First-principles data

r2SCAN+rVV10 predicts that the tetragonal Ba₂Nb₅O₉(001)/cubic AlSb(110) interface (remark: this method failed a lab check: work of separation) has a work of separation of 0.674 J/m².
DFT-PBEsol predicts that CaNb₂O₄ (Pbcm) has a calculated least direct gap of 1.60 eV.
r2SCAN+rVV10 with HSE06 band edges predicts that the TiSe₂/1L-SnO junction (remark: this method failed a lab check: a barrier's change between two contacts, against spectra) has an electron barrier of 2.99 eV and a hole barrier of 1.00 eV.
r2SCAN+rVV10 with HSE06 band edges gives the hexagonal AuSn(101̄0)/cubic BaSnO₃(100) interface, fit 3 (remark: this method failed a lab check: a barrier's change between two metals on one substrate) an electron barrier of -0.394 eV and a hole barrier of 2.98 eV.
r2SCAN+rVV10 with HSE06 band edges predicts that the hexagonal BeO(101̄0)/monoclinic La₂Si₂O₇(001) interface has a valence offset (film less substrate) of 0.136 eV and a conduction offset (film less substrate) of 2.78 eV.
r2SCAN+rVV10 predicts that the face-centered cubic Au(100)/monoclinic Al₂O₃(100) interface has a shortest distance across of 2.83 Å and an interface dipole of 0.953 eV.
r2SCAN with HSE06 band edges gives K deposited on Si(110) an electron barrier of 0.689 eV and a hole barrier of 0.430 eV. Measurements on K on Si find a Schottky barrier for electrons of 0.73 eV ((111) face, 80 K, n-type Si, polycrystalline metal, UHV cleaved, C-V).
DFT (r2SCAN) predicts that PrPt₄Ga (P6̄m2) (remark: 4f levels left out) has a calculated band gap of 0.00 eV.